Computed values

| formula | symmetry | system | functional | result |
|---|---|---|---|---|
| Ti₃TaTl₂C₂ | P3m1 | - | LDA (VWN) | D(E) averaged from about 0.2 eV below to about 0.2 eV above EF 0.387 states/eV per atom |
| Ti₄TaCrB₄ | P3m1 | on the lattice of Ti4TaCrC4 | PBEsol | D(E) averaged from about 0.2 eV below to about 0.2 eV above EF 0.704 states/eV per atom; spin polarisation of the electronic states near the Fermi level 17.06 %; largest on-site spin moment 0.832 μ_B |
| tetragonal WB | - | - | r2SCAN | D(E) averaged from about 0.2 eV below to about 0.2 eV above EF 0.280 states/eV per atom |
| LaCo2B2 | I4/mmm | +3% uniaxial strain along [001] | LDA | D(E) averaged from about 0.2 eV below to about 0.2 eV above EF 0.471 states/eV per atom |
| SnCd2S2Se | I4mm | -0.75% biaxial strain in the (110) plane | r2SCAN | D(E) averaged from about 0.2 eV below to about 0.2 eV above EF 0.113 states/eV per atom; strain energy Es 1.321 meV atom⁻¹; mean in-plane normal stress in the tension-positive convention -1.081 GPa |
| MoRuCo | P6₃/mmc | +2.25% uniaxial strain along [1-100], other dimensions held | r2SCAN | D(E) averaged from about 0.2 eV below to about 0.2 eV above EF 0.605 states/eV per atom; strain energy Es 9.859 meV atom⁻¹; uniaxial stress (tension positive) 10.97 GPa |
| Hf2ReS3Se3 | Cm | +0.5% biaxial strain in the (001) plane | HSE06+D3(BJ) | D(E) averaged from about 0.2 eV below to about 0.2 eV above EF 0.107 states/eV per atom; strain energy Es 0.376 meV atom⁻¹; mean in-plane normal stress in the tension-positive convention 0.599 GPa |
| Cr₆NiPt | Pm3̄ | - | LDA | D(E) averaged from about 0.2 eV below to about 0.2 eV above EF 1.465 states/eV per atom |
| Ti₃VCrN₅ | R3m | +2% biaxial strain in the (0001) plane | HSE06 | D(E) averaged from about 0.2 eV below to about 0.2 eV above EF 0.213 states/eV per atom; spin polarisation of the electronic states near the Fermi level -25.49 %; largest on-site spin moment 2.539 μ_B |
| GeSb₂Se₂Te₂ | R3̄m | - | TPSS | D(E) averaged from about 0.2 eV below to about 0.2 eV above EF 0.469 states/eV per atom |
| MgZrZn | P4/nmm | on the lattice of MgZrAg | PBEsol+SOC | D(E) averaged from about 0.2 eV below to about 0.2 eV above EF 0.704 states/eV per atom |
| Fe2CoGe | F-43m | - | WC | D(E) averaged from about 0.2 eV below to about 0.2 eV above EF 0.453 states/eV per atom; average Fermi velocity 3.926 10⁵ m/s; spin polarisation of the electronic states near the Fermi level 35.58 %; largest on-site spin moment 2.628 μ_B |